Computed values

Crystal; Symmetry; Functional; Mean density of states in a window of roughly ±0.4 eV centred on EF [states/eV per atom]
orthorhombic Ti5Ge2Bi; Fmmm, No. 69; r2SCAN-L; 1.038